Calculated properties

Q: What does r2SCAN ΔSCF on r2SCAN+rVV10 geometries give for an N atom (bonded to 2 C, and to Al of the surface) of intact adsorbed pyridine on AlN(0001) with 75% F coverage relative to the top-layer Al sites (coverage = 1.00/nm2) (remark: its lab check passed, but had no case like this; the slab has an unscreened polarization field; a bond of the surface opens)?
A: The core-hole screening contribution to the N 1s BE shift relative to the substrate signal is 0.64 eV.